First-principles data

| Formula | Symmetry | Functional | Density of states within about 0.2 eV of the Fermi level [states/eV per atom] |
|---|---|---|---|
| SiPb | Iba2 | SCAN+rVV10 | 0.255 |
| Ta2Ru2CN | Pm | r²SCAN+SOC | 0.495 |